Simulation summary

crystal & space group & case & method & remark & result & measured \\
\hline
wurtz-kesterite Ag2ZnSiS4 & - & - & HSE & - & min. optical phonon freq. at Γ (imag. as negative) 37.12 cm^-1 & - \\
Hf3Nb5Ru4 & I4/mmm & -2% uniaxial strain along [001] & r²SCAN & - & average Poisson strain 0.663 % & - \\
NiCuP2 & P-3m1, trigonal & - & GGA-PBEsol & - & density of states N(E) averaged over approximately E_F ± 0.2 eV 0.338 states/eV per atom; mean Fermi speed 6.665 10⁵ m/s; G_VRH 43.83 GPa; VRH-averaged elastic modulus E 119.9 GPa; single-crystal elastic constant C11 221.6 GPa; single-crystal elastic constant C12 155.9 GPa & - \\
SnSi4C5 & I-4m2, tetragonal & - & GGA-PBEsol & - & atomic volume 11.3 Å³ per atom & - \\
Sr2AgAl & Fm-3m, cubic & - & MACE-MPA-0 (machine-learned potential) & - & polycrystalline longitudinal elastic wave velocity v_l 3.504 km/s; polycrystalline transverse sound velocity 2.084 km/s; Debye temperature (elastic) 216.9 K & - \\
Ta2HfMoP4 & Pmm2 & - & SCAN & - & density of states N(E) averaged over approximately E_F ± 0.2 eV 0.216 states/eV per atom & - \\
rhombohedral Bi & R-3m & +1.6% biaxial strain in the (11-20) plane & HSE & without LO-TO splitting & top zone-centre optical mode 117 cm^-1 & unstrained Bi (rhombohedral, R-3m): highest zone-centre phonon 90 cm⁻¹ (single crystal, 300 K, Raman scattering) \\
δ-WN & P-6m2, hexagonal & under +1.5% shear between [0001] and [1-100] & HISS & without LO-TO splitting & top zone-centre optical mode 529 cm^-1 & - \\
Sc2Cu2GeSn & P3m1, trigonal & - & r²SCAN & doubtful & 300 K lattice-scattering resistivity in the basal plane 19.41 micro-ohm cm; ρ_c (phonon-limited, 300 K) 58.81 micro-ohm cm; electron-phonon mass enhancement parameter λ 0.071; mean free path of electrons at 300 K 27.50 nm & - \\
NbVNi2 & Imma, orthorhombic & - & GGA-PBEsol & - & ΔH_f -0.13 eV per atom & - \\
Cd2HgS2Te & Cm, monoclinic & - & PET-MAD-S 1.6 (machine-learned potential) & - & atomic volume 28.6 Å³ per atom & - \\
LiLu2NbO6 & R3 & - & HSE & - & calculated minimum direct energy gap 5.517 eV & - \\
Ag4Zn2InGa & Cmmm, orthorhombic & - & r²SCAN & without LO-TO splitting & top zone-centre optical mode 171 cm^-1 & - \\
PdNi2Zn & P4/mmm, tetragonal & - & MACE-MPA-0 (machine-learned potential) & - & min. optical phonon freq. at Γ (imag. as negative) 123.4 cm^-1 & - \\
SrAl4O7 & C2/c, monoclinic & - & GGA-PBEsol & without LO-TO splitting & top zone-centre optical mode 936 cm^-1 & - \\
Zn8SeTe7 & P3m1 & -1% biaxial strain in the (10-10) plane & GW (G0W0 from r²SCAN) & - & calculated minimum direct energy gap 1.845 eV & - \\